Simulation summary

We ran PBEsol on r2SCAN+rVV10 geometries on perovskite SrHfO3 with 2 interstitial H and 1 Sr vacancy in 8 formula units (lowest arrangement found, stress-free, space group Pm, pseudocubic axes a ≤ b ≤ c) (remark: not checked against measurements) and found that its mean Sr Born charge Z* parallel to a is 2.48 e, its bb component of the Born effective charge tensor averaged over Sr sites is 2.50 e, its ⟨Z*cc⟩ of Sr is 2.53 e, its mean Hf Born charge Z* parallel to a is 5.74 e, its bb component of the Born effective charge tensor averaged over Hf sites is 5.79 e and its ⟨Z*cc⟩ of Hf is 5.33 e.